When WAlAs(110) (I4mm) (11.6 Å thick film) is calculated with PBE (remark: doubtful: it includes the strain energy of another functional's geometry), the surface energy is 1.77 J/m2.
We ran PET-OMAD-S (machine-learned potential) on the (100) surface of RbGeCl3 (P21/m) (10.9 Å film) and found that its surface energy is 0.11 J/m2.
We ran PET-MAD-S 1.6 (machine-learned potential) on the (10-10) surface of AlIn2Ga3As6 (P31m) (6.1 Å film) and found that its surface energy is 0.60 J/m2.
We ran LAK on ordered Ga₀.₆Al₀.₄Sb(112̄0) (R3m) (8.7 Å thick film) (remark: doubtful: it includes the strain energy of another functional's geometry) and found that its surface energy is 0.58 J/m2.
We ran MACE-MPA-0 (machine-learned potential) on TiVC₂(101̄0) (R3̄m) (5.2 Å thick film) and found that its surface energy is 3.49 J/m2.
We ran r²SCAN on the (100) surface of La2Ni2Ga3Al (Cmmm) (8.5 Å film) (remark: doubtful: it includes the strain energy of another functional's geometry) and found that its surface energy is 1.37 J/m2.
We ran PBE on AuCuSn₂(112̄0) (P6̄m2) (6.5 Å thick film) and found that its surface energy is 0.71 J/m2.
We ran BLYP on the (11-20) surface of NbWCN (P3m1) (8.8 Å film) (remark: doubtful: it includes the strain energy of another functional's geometry) and found that its surface energy is 2.70 J/m2.